Computed values

## Mo2TcNi3Si3 in Pnma
r2SCAN meta-GGA results
remark: the magnetic order is undecided
total magnetic moment per atom: 0.00 μB/atom

## BiPbCs in C222_1
r2SCAN meta-GGA results
calculated electronic band gap: 1.13 eV

## (010) CdHgO2 surface in Pnnm
r2SCAN+rVV10 results
ionization potential: 6.27 eV

## SnGe2Si in I-42d
r2SCAN meta-GGA results
mean atomic volume: 24.6 Å^3/atom

## InCoCuO4 in P2/m
r2SCAN+U results
mean atomic volume: 11.5 Å^3/atom

## (100) A15 GaNb3 surface in Pm-3n
r2SCAN meta-GGA results
surface formation energy: 2.16 J/m²

## MnTiSi in Pnma
r2SCAN meta-GGA results
max. atomic moment: 2.90 Bohr magnetons
net magnetization: 0.00 T
abs((N_↑ − N_↓)/(N_↑ + N_↓)) at EF: 0.00 %
min(E_non-FM) − EFM: -81 meV per magnetic atom

## OsBiO4 in Cmcm
r2SCAN linear response results
energy width of the spin-wave dispersion from a linear-response (LR) calculation: 396 meV
Weiss constant θ from linear-response Jij: -649 K
magnon velocity vm calculated by the linear-response method: 119.4 km s⁻¹
molecular-field Néel point from a linear-response calculation: 1216 K

## K4PbO5 in P-1, start: HSE06
G₀W₀@HSE06 results
min. Eg^dir (G0W0, HSE06 start): 3.99 eV
difference between the lowest direct and fundamental band gaps (E_dir − Eg) from G₀W₀ on top of HSE06: 0.01 eV

## SrMgIn2O5 in P63/mmc
the learned potential PET-MAD, at its own relaxed structure and not DFT's results
V0 (MLIP-relaxed structure): 13.22 Å^3/atom
MLFF-predicted E_form after MLFF relaxation: -2.167 eV per atom
ML-potential decomposition energy (negative if stable, all structures relaxed with the same potential): 247 meV atom⁻¹

## ThCr2Si2-type BaPd2As2 in I4/mmm
the RPA on formation and cohesion (on r2SCAN's orbitals) results
remark: from grey As
RPA formation energy: -0.81 eV per atom

## Sb4Se5S in P21/m
r2SCAN+rVV10 results
density: 5.54 g cm⁻³
decomposition energy (negative if stable): 3 meV atom⁻¹
cohesive energy (E_coh): 3.07 eV per atom

## SnCuW2 in P4/nmm
r2SCAN meta-GGA results
mean atomic volume: 17.1 Å^3/atom

## Ga4Co2Fe in P4/mmm
r2SCAN meta-GGA results
max. atomic moment: 2.12 Bohr magnetons
net magnetization: 0.02 T
abs((N_↑ − N_↓)/(N_↑ + N_↓)) at EF: 2 %

## NaSbSe2 in C2/c
r2SCAN+rVV10 results
incompressibility: 26 GPa

## Sc4B3Bi in P6_3/mmc
the learned potential PET-MAD, at its own relaxed structure and not DFT's results
V0 (MLIP-relaxed structure): 17.62 Å^3/atom
MLFF-predicted E_form after MLFF relaxation: -0.164 eV per atom
ML-potential decomposition energy (negative if stable, all structures relaxed with the same potential): 611 meV atom⁻¹